Calculated properties

Task: estimate the r2SCAN+rVV10 result for the band of the Si-O stretch of OH bonded to Si (mixed with the motion of the slab's own bonds; bend of OH bonded to Si; the higher in wavenumber of 2 such; 6 modes per cell) at the reacting site after the step O-H* + MoOCl4 → O-MoOCl3* + HCl on α-cristobalite SiO2(101) with a single-silanol density of 4.9 nm⁻² (A_cell = 1.6 nm²) (remark: such values missed their lab check in r2SCAN+rVV10; the product may have lower forms).
Answer: ω_harm (intensity-weighted mean) 973 cm-1 and harmonic wavenumber after deuteration (H → D) 954 cm-1